Calculated properties

According to PBEsol+D3(BJ), ordered Ba$_{0.25}$Ca$_{0.75}$O [P6$_{3}$/mmc] (remark: doubtful: it includes the strain energy of another functional's geometry) has a mixing energy relative to BaO and CaO in the P63/mmc structure of 159.1 meV per atom.